Computed values

Formula; Space group; System; Method; Result; experiment
Ni6Ge2Si; P-6; -; PBEsol; "ρ_calc 8.606 g/cm³; ⟨dNN⟩ 2.341 Å; a-axis lattice constant 6.475 Å; c-axis lattice parameter 2.793 Å; mean distance between the Ni site and its first-shell neighbors 2.481 Å"; -
HgSnSe2; #123; -; r2SCAN; "ρ_calc 7.856 g/cm³; ⟨dNN⟩ 2.928 Å; a-axis lattice constant 4.151 Å; c-axis lattice parameter 5.855 Å; average distance from the Hg site to its 6 nearest neighbors 2.932 Å"; -
Cu5Pd; #155; -; r2SCAN; "ρ_calc 9.675 g/cm³; ⟨dNN⟩ 2.556 Å; a-axis lattice constant 4.456 Å; c-axis lattice parameter 12.70 Å; average distance from the Cu site to its 12 nearest neighbors 2.579 Å"; -
Cs2ZnCl2Br2; #139; -; r2SCAN; "ρ_calc 3.993 g/cm³; ⟨dNN⟩ 2.829 Å; a-axis lattice constant 5.214 Å; c-axis lattice parameter 17.19 Å; average distance from the Zn site to its 6 nearest neighbors 2.580 Å"; -
platinum silicide; #129; -; r2SCAN; "ρ_calc 12.76 g/cm³; ⟨dNN⟩ 2.413 Å; a-axis lattice constant 3.432 Å; c-axis lattice parameter 4.932 Å; average distance from the Pt site to its 6 nearest neighbors 2.518 Å"; PtSi (MnP type, Pnma): density 12.4 g/cm³
SrCu2SiSSe3; #1; -; r2SCAN; "ρ_calc 4.673 g/cm³; ⟨dNN⟩ 2.361 Å; a-axis lattice constant 6.055 Å; b 6.156 Å; c-axis lattice parameter 6.341 Å; average distance from the Cu site to its 5 nearest neighbors 2.579 Å"; -
Rb2InLaS4; P2/m; -; r2SCAN; "ρ_calc 4.060 g/cm³; ⟨dNN⟩ 2.906 Å; a-axis lattice constant 7.118 Å; b 4.126 Å; c-axis lattice parameter 8.074 Å; ∠(a, c) of the conventional cell 107.5 °"; -
BaRu2Cd; #166; -; r2SCAN; "ρ_calc 7.173 g/cm³; ⟨dNN⟩ 2.741 Å; a-axis lattice constant 4.583 Å; c-axis lattice parameter 17.25 Å; average distance from the Ru site to its 7 nearest neighbors 2.707 Å"; -
MgCuNi2C; #123; -; PBEsol; "ρ_calc 6.525 g/cm³; ⟨dNN⟩ 2.055 Å; a-axis lattice constant 3.776 Å; c-axis lattice parameter 3.877 Å; average distance from the Cu site to its 2 nearest neighbors 1.938 Å"; -
YPb2NbO6; #12; -; r2SCAN; "ρ_calc 7.988 g/cm³; ⟨dNN⟩ 2.130 Å; a-axis lattice constant 10.02 Å; b 5.859 Å; c-axis lattice parameter 5.977 Å; ∠(a, c) of the conventional cell 124.9 °"; -
TiWGe2Si2; #5; -; r2SCAN; "ρ_calc 8.193 g/cm³; ⟨dNN⟩ 2.532 Å; a-axis lattice constant 4.756 Å; b 8.595 Å; c-axis lattice parameter 4.902 Å; ∠(a, c) of the conventional cell 118.8 °"; -
MgPd2Ga; P4/mmm; -; PBEsol; "ρ_calc 8.652 g/cm³; ⟨dNN⟩ 2.687 Å; a-axis lattice constant 4.162 Å; c-axis lattice parameter 3.400 Å; average distance from the Pd site to its 12 nearest neighbors 2.772 Å"; -
ZnTe; F-43m; -2.4% uniaxial strain along [110]; r2SCAN; "ρ_calc 5.678 g/cm³; ⟨dNN⟩ 2.630 Å; smallest first-neighbour distance of tellurium 2.630 Å; longest Te–X distance (X = first-shell neighbor) 2.644 Å; average transverse strain 0.644 %"; unstrained ZnTe (zincblende, F-43m): density 5.639 g/cm³
cadmium orthosilicate; #122; -; PBEsol; "ρ_calc 5.516 g/cm³; ⟨dNN⟩ 1.804 Å; a-axis lattice constant 7.529 Å; c-axis lattice parameter 6.733 Å; average distance from the Cd site to its 4 nearest neighbors 2.194 Å"; -
ZnCd2STe2; #119; -; PBEsol; "ρ_calc 5.547 g/cm³; ⟨dNN⟩ 2.595 Å; a-axis lattice constant 4.338 Å; c-axis lattice parameter 18.38 Å; average distance from the Zn site to its 4 nearest neighbors 2.628 Å"; -
CaSrSb; #139; -; r2SCAN; "ρ_calc 3.975 g/cm³; ⟨dNN⟩ 3.233 Å; a-axis lattice constant 4.918 Å; c-axis lattice parameter 17.23 Å; average distance from the Sr site to its 12 nearest neighbors 3.619 Å"; -